Calculations on the W-Zn pair (W_In–Zn_Ga) in IGZO in P2/m (with its cations ordered, in its lowest form at each charge) with DD-r2SCAN (remark: not checked against measurements) yield an E(+1/+2) - E_VBM of 2.73 eV, a d(E_T − E_V)/dp, +2/+1 level of -31 meV/GPa and a shift per unit pressure of the (+2/+1) trap depth measured from the conduction band edge, E_C − E_T of 54 meV/GPa.

Calculations on the reaction [C2H3O2]* + Hf(NMe2)4 → NMe2* + [C2H3O2]Hf(NMe2)3* (Hf(NMe2)4 = tetrakis(dimethylamido)hafnium) at a full inhibitor layer of acetic acid (bound by AcOH + OH* → C2H3O2* + H2O; 5.6 per nm²) on Cu2O(100) with 5.6 bridging OH per nm² (a model of copper's native oxide) (1.43 nm² cell, gas at 10 Pa) with transition-state theory on HSE06-D3(BJ)//r2SCAN+rVV10 (remark: not checked against measurements; an unconfirmed saddle; in the adsorbed product the ligand only bridges to the surface; with estimated vibrations) yield a log10(k_rev/s⁻¹) at 250 °C of 3.8.

With r2SCAN+rVV10//rev-vdW-DF2, we obtain for the reaction Ir(EtCp)(cod)* + O* → Ir(EtCp)* + cyclo[CH(O)CH2CH2CHCHCH2CH2CH]* on Ir(111) (cod: 1,5-cyclooctadiene) (remark: this method puts whole depositions too far uphill) a Δ_rE for separately adsorbed species of -2.30 eV.

Calculations on the gas-phase reaction Ir(Me-amd)(CO)2 → Ir(Me-amd)(CO) + CO (Me-amd: N,N'-dimethylacetamidinato) with PBE0-D3(BJ) (remark: not checked against measurements) yield a BDE at 298 K of 292.7 kJ/mol and a ΔS(298 K, 1 bar) for the reaction of 160 J/(mol K).

Calculations on a Zr atom occupying a Si lattice site (Zr_Si) in 3C-silicon carbide (neutral) with HSE06 (partly with r2SCAN force constants) + T-matrix and Boltzmann transport (remark: the same calculation in r2SCAN missed its lab check; may not be converged in the phonon mesh; from a small supercell, whose images affect the defect strongly) yield a defect concentration for a 10% reduction in lattice thermal conductivity at 300 K of 1.6e+18 cm⁻³ and a defect concentration for a 50% reduction in lattice thermal conductivity at 300 K of 4.9e+19 cm⁻³.

Calculations on layered hexagonal (held flat) GaN with Zn on 25% of the cation sites and Nb on 12.5% of the cation sites (stress-free, one quasi-random Ga30Zn12Nb6N48 cell) with r2SCAN+rVV10 yield a cell volume divided by the number of cation sites of 22.93 Å^3 and a lattice parameter ratio c/a of 1.402.

Calculations on an O atom (bonded to 1 In and 3 Zn at 1.90 to 2.22 Å) in amorphous multicomponent oxide with In, Ga and Zn cations in a mole ratio of 1:1:2 (defect-free, quenched sample 4) with r2SCAN with semicore states (remark: such values missed their lab check; a learned potential made the glass) yield a ¹⁷O C_Q of 4.37 MHz.

With r2SCAN+rVV10, we obtain for an I atom (bonded to Si of the surface) of reacted SiH2I2 (split into SiH2 (on Ni and Si), I (on Ni) and I (on Si)) on clean NiSi(010) surface (indexed in Pnma with b as the shortest axis) (coverage 0.89 per nm²) (remark: the thin slab distorts; the surface is metastable, as it has a lower form; other products may be lower) an I(adsorbate)-Si(surface) bond distance of 2.55 Å and a perpendicular height above the outermost heavy atom of the adsorbate-free substrate of 2.3 Å.

Calculations on Zr-substituted anatase TiO2 (6 Zr on Ti sites per 8 formula units) (one quasi-random cell, stress-free, space group P-1) with DFT-PBEsol (remark: not checked against measurements) yield a lowest non-acoustic phonon frequency at the gamma point (24-atom cell, LO-TO splitting omitted) of 39 cm^-1 and a maximum zone-center optical frequency ω_max for the 24-atom cell excluding LO-TO splitting of 803 cm^-1.

Calculations on Li2AgAl in F-43m with TASK (remark: not checked against measurements) yield a specific Sharvin conductance, (001) plane of 0.849 ×10¹⁵ S/m², a specific Sharvin conductance, (110) plane of 0.825 ×10¹⁵ S/m², a specific Sharvin conductance, (111) plane of 0.854 ×10¹⁵ S/m² and a direction-averaged specific Sharvin conductance of 0.842 ×10¹⁵ S/m².

With DFT (r2SCAN), we obtain for P63mc ZnO containing 2.6×10²¹ cm⁻³ of Br_O substitutional defects (6.25% of O sites) (periodic array of neutral dopants, at the undoped r2SCAN lattice, no spin-orbit coupling) (remark: not checked against measurements) a no. of mobile electrons per dopant atom of 1.

With DFT-PBEsol, we obtain for monoclinic ZrO2, space group P21/c, doped with gadolinium (6.25% of cation sites) and containing 1.56% compensating oxygen vacancies (clamped to the polar phase's (111) plane at +1% biaxial strain, in its own lowest orientation, one quasi-random Zr30Gd2O63 cell) (remark: not checked against measurements) an energy above the polar Pca2_1 film of 27.9 meV per formula unit.

Calculations on Si(111), H-capped at every top Si atom, with Br in place of 0.9 H per nm² (1.15 nm² cell) with rev-vdW-DF2//r2SCAN+rVV10 (remark: r2SCAN+rVV10 missed its lab check on level shifts) yield a vacuum level shift relative to the unmodified surface, referenced to the electrostatic potential deep in the slab of 0.19 eV.

Calculations on hydrogen trapped by the nitrogen vacancy in titanium nitride in Fm-3m (H next to 6 Ti, including the vacancy's formation, H taken from H2 gas, removed N referred to the pure element) with DFT (r2SCAN) (remark: not checked against measurements) yield an energy of solution ΔE_sol (ZPE not included) of 2.66 eV and an E_sol (with ZPE) of 2.68 eV.

With PBEsol with a finer k-mesh on r2SCAN+rVV10 geometries, we obtain for a shorted capacitor of polar (Pca21) Hf0.5Zr0.5O2 (001) between Si-ended CoSi2(001) electrodes (6 cation planes thick, ordered alloy, fluorite-type CoSi2 strained to fit the film, abrupt single-domain model, polarization counted from cubic fluorite) (remark: the same calculation in HSE06 missed its lab check; the electrode is strained by up to 5.1%; the film is so thin that its interfaces distort its middle) a conduction-band offset from the electrode Fermi level (P away from the interface) of 1.28 eV, an electron barrier height for polarization directed toward the interface of 1.23 eV, an E_F − E_V at the interface that the polarisation points away from of 2.80 eV and a hole Schottky barrier height with polarization pointing toward the interface of 2.85 eV.

Calculations on B at the Σ11 (113)[1-10] symmetric tilt grain boundary in bcc Mo (one solute atom per 0.99 nm²) with RPBE (remark: only its sign in r2SCAN was checked against measurements) yield a Δ(2γ_int) per solute atom in the Rice-Wang model, solute in the as-cleaved position (negative = embrittling) of 0.87 eV.

With r2SCAN-D4/SMD//B3LYP-D4, we obtain for aqueous-phase rupture of the Si–O linkage by the HF2⁻ ion in titanium silicate modeled as the cluster Si(OH)3-OTi(OH)3 (3 further explicit waters, etchant at 1 mol/L, associative path) (remark: this method missed its lab check; the change with temperature is unreliable; the metal has fewer neighbors than in many solids, so may react far more easily than its film; the metal may hold too few waters; forms with a further bridge, which can be much lower, were left out) a log10 of the per-bond transition state theory rate in s⁻¹ at 80 °C in 1 M etchant of 5.4.

With ωB97M-V//ωB97X-D3(BJ), we obtain for the gas-phase dissociation MoOBr2⁻ → MoOBr + Br⁻ (remark: not checked against measurements) an E_diss at 0 K of 2.80 eV.

With DFT (r2SCAN), we obtain for Sb substituting for Si at the B20 CoSi(001)/Ti-terminated TiN(111) coincidence interface (most stable site, one solute atom per 1.15 nm², matched at 6:15 surface cells, rotated by 0°, TiN strained by 1.5% and -2.4%) (remark: an idealized interface, with no sites tried inside the TiN; the host has moments that may be an artifact; the interface was relaxed in a higher electronic state) a closest Sb-Co separation at the solute atom of 2.40 Å, a closest Sb-Ti separation at the solute atom of 2.79 Å, a closest Sb-Si separation at the solute atom of 2.82 Å, a Bader charge of the Sb solute of -0.09 e and a Voronoi atomic volume of segregated Sb of 13.8 Å^3.

Calculations on a free pair of neutral aluminum and mercury atoms (lowest electronic state found, relative to the separate atoms) with scalar-relativistic Hartree-Fock (remark: not checked against measurements) yield an interaction energy at a separation of 2 Å of 2.818 eV, an interaction energy at a separation of 2.2 Å of 1.380 eV, an interaction energy at a separation of 2.4 Å of 0.692 eV and an interaction energy at a separation of 2.6 Å of 0.358 eV.

With r2SCAN+rVV10 with HSE06 band edges + a hydrogenic model with r2SCAN's band mass, we obtain for interstitial F in γ-InSe in R3m (in the growth that favours it most, with chemical potentials relative to the elements of -3.59 eV for F) (remark: a lower state may be missing; not checked against measurements) a defect formation energy of the 0 charge state for E_F at the valence band edge of 0.94 eV.

With r2SCAN on r2SCAN+rVV10 geometries, we obtain for an O atom (in OH; bonded to H, and to 3 Ru of the surface) of reacted MeSO3H (split into CH3O2S (on Ru) and OH (on Ru)) on clean (0001) surface of ruthenium (coverage 0.99 per nm²) (remark: other products may be lower) a ground-state partial charge on O from Bader analysis of -1.20 e, a Bader charge on O in the core-hole state, including the charge of the hole of -0.84 e and a core-hole-induced increase in the adsorbate's Bader electron count (overestimates CT) of 0.54.

With r2SCAN-D4//ωB97X-D3(BJ), we obtain for the gas-phase dissociative electron attachment e⁻ + tBu-dad → (CH3)2CNCHCHNC(CH3)3⁻ + CH3 (parent molecule: 1,4-di-tert-butyl-1,4-diazabutadiene) (remark: not checked against measurements) a 0 K thermochemical threshold energy of 1.19 eV.

With r2SCAN+rVV10, we obtain for a stack of amorphous SiO2 on monolayer MoS2 (interface 2) (remark: one small model of the interface; the same calculation in HSE06 missed its lab check) a valence band offset (VBM of monolayer MoS2 less that of amorphous SiO2) of 2.14 eV and a conduction band offset (CBM of amorphous SiO2 less that of monolayer MoS2) of 2.37 eV.

Calculations on β-dimolybdenum nitride (r2SCAN structure) with r2SCAN + Boltzmann transport with a constant mean free path (remark: not checked against measurements; the lattice has imaginary phonons at 295 K in one or more functionals) yield an orbital magnetoresistance with the field perpendicular to the current (three-axis average, field × mean free path = 100 T nm) of 1.5 %, an orbital magnetoresistance with the field perpendicular to the current (three-axis average, field × mean free path = 1000 T nm) of 44 %, a longitudinal orbital MR (three-axis average, field × mean free path = 100 T nm) of 0.72 % and a longitudinal orbital MR (three-axis average, field × mean free path = 1000 T nm) of 20 %.

Calculations on an O atom (bonded to 3 In and 1 Ga; 3.08 Å from the defect) at interstitial H (charge +1; as a hydroxyl; nearest metals Ga at 2.4 Å, In at 2.7 Å, Ga at 2.8 Å, Ga at 3.0 Å and In at 3.2 Å) in amorphous In-Ga mixed oxide with a molar In-to-Ga ratio of 2:1 with LAK on r2SCAN geometries (remark: such values missed their lab check; a learned potential made the glass) yield a ¹⁷O C_Q of 2.48 MHz.

With transition-state theory on optB88-vdW//r2SCAN+rVV10 (no better than guessing on published processes), we obtain for the initial uptake of dicarbonyl(methylcyclopentadienyl)(nitrosyl)molybdenum after the inhibitor butanethiol (100 Pa; a full layer wherever it stays) on bare TiN(100) versus amorphous SiO2 with 4.1 OH per nm² (precursor at 10 Pa) (remark: r2SCAN+rVV10 missed its lab check on sticking probabilities; first steps on ideal surfaces, not a film's selectivity; one patch of a glass that a learned potential made; the slab has a lower form; this approach missed its lab check on selectivity; uptake on TiN(100) may be too low) a log10(rate on TiN(100) / rate on SiO2) at 250 °C of -34.8 and a log10(rate on TiN(100) / rate on SiO2) at 350 °C of -29.6.

With rev-vdW-DF2, we obtain for Al(CH3CH(CH2)CH3)2(Me-amd) adsorbed on Al/Rh-terminated RhAl(110) (Me-amd: N,N'-dimethylacetamidinate) (remark: this method missed its lab check on binding energies) a harmonic free energy of adsorption at 10 Pa and 200 °C of -0.30 eV, a harmonic free energy of adsorption at 10 Pa and 300 °C of 0.07 eV and a harmonic free energy of adsorption at 10 Pa and 400 °C of 0.43 eV.

With LAK with a full core hole on r2SCAN geometries, we obtain for an O atom (neighbours In at 2.11 Å (which has 5 O), In at 2.14 Å (6 O), In at 2.18 Å (5 O); 2.56 Å from the defect) at an O vacancy (charge +2; the missing O was bonded to 1 In, 2 Ga and 1 Zn; nearest metals In at 2.2 Å, Ga at 2.2 Å, Ga at 2.4 Å, Zn at 3.1 Å and Ga at 3.2 Å) in amorphous multicomponent oxide with In, Ga and Zn cations in a mole ratio of 4:2:3 (1 eV broadening, energy scale calibrated to ZnO's measured peak) (remark: not checked against measurements; a learned potential made the glass; the structure isn't a minimum in HSE06) a peak absorption cross section at the oxygen K edge (1st peak out of 2) of 1.20 Mb and an oxygen K-edge photoabsorption cross section at peak 2 of 2 of 0.75 Mb.

With HSE06 + transition-state theory with r2SCAN prefactors, we obtain for V_O defect in amorphous In-Ga-Zn oxide, In/Ga/Zn = 1/2/1 (171-atom sample no. 7) (remark: a learned potential made the glass; not checked against measurements) a log10 of the defect diffusivity in cm²/s, charge +2, 100 °C of -25.7, a log10 of the defect diffusivity in cm²/s, charge +2, 200 °C of -20.6, a log10 of the defect diffusivity in cm²/s, charge +2, 300 °C of -17.4 and a log10 of the defect diffusivity in cm²/s, charge +2, 400 °C of -15.1.

With RPBE//rev-vdW-DF2, we obtain for CO2 on the Si-terminated tetragonal MoSi2(112) surface at an initial O coverage of 12.1 atoms/nm² (1.24 nm² cell) (remark: the same calculation in rev-vdW-DF2 missed its lab check on clean surfaces; the surface itself rearranges; the layer has a lower arrangement that the search missed; may include a further rebuilding of the surface) an adsorbate binding energy (negative = attractive) of 0.09 eV.

Calculations on Mg-Ge co-doped wurtzite AlN with 4.17% Mg and 4.17% Ge on the cation sites (stress-free, one quasi-random Al44Mg2Ge2N48 cell) with hybrid DFT (HSE06) (remark: the same calculation in r2SCAN+rVV10 missed its lab check) yield an ε_xx^∞ (x ⊥ c) of 4.17 and a high-frequency dielectric constant parallel to the c axis of 4.35.